First-principles data

Within r2SCAN, hafnium incorporated on the titanium sublattice (Hf(Ti)) in titanium vanadium oxide (Ti2VO5) in C2/c, monoclinic (1 in every 8 substituted) is found to have a net spin moment of the cell of 12 μB and a largest spin moment on one atom of 2.016 μB.